We ran r2SCAN+rVV10 on the reaction O-H* + AlMe3 → O-AlMe2* + CH4 (first ligand exchange) on Si0.5Ge0.5(100) with Si–OH and Ge–H on each Si–Ge dimer, placed on alternate sides of the dimer row (1.22 nm² cell) (remark: one random arrangement of the alloy) and found that its TS distance between the H and C atoms that become bonded is 1.54 Å, its TS distance between the Al and O atoms that become bonded is 1.86 Å, its d(O–H) at the TS (bond cleaved) is 1.14 Å, its d(Al–C) at the TS (bond cleaved) is 2.09 Å and its lower bound on the imaginary mode frequency at the first-order saddle point is 1081 cm-1. When the reaction O-H* + AlMe2(OiPr) → O-AlMe(OiPr)* + CH4 (first ligand exchange) on hydroxylated monoclinic ZrO2(-111), with 4.5 bridging OH per nm² (1.33 nm² cell) is calculated with r2SCAN+rVV10, the saddle-point distance R(H···C) of the bond formed in the reaction is 1.52 Å, the saddle-point distance R(Al···O) of the bond formed in the reaction is 1.85 Å, the TS bond length of the scissile O-H bond is 1.14 Å, the TS bond length of the scissile Al-C bond is 2.25 Å and the saddle-point imaginary-mode frequency (lower bound) is 973 cm-1.